First-principles data

Calculations on HF-exposed hydroxylated m-HfO2(001) (starting surface 7.6 bridging OH/nm², HF uptake 7.6 per nm²) (1.05 nm² cell) with r2SCAN+rVV10 (remark: a rebuilt layer, which a real surface needn't reach; from a provisional projection) yield a mean F-Hf ICOHP for added fluorine bonded to 2 Hf of -4.29 eV and an ICOBI bond index of the F–Hf bonds, averaged over added F with Hf coordination number 2 of 0.42.